DFT results

- gas-phase reaction between Pt(CH3)2(CO)2 and SiHCl yielding the insertion product Pt(SiHClCH3)(CH3)(CO)2: ωB97X-D3(BJ) Hirshfeld charge on Pt in the product 0.18 e, Hirshfeld charge on Si in the product 0.20 e